DFT results

Within DFT (LDA), TaRhPt2 (space group P4/mmm) is found to have an atomic volume of 14.7 Å³ per atom.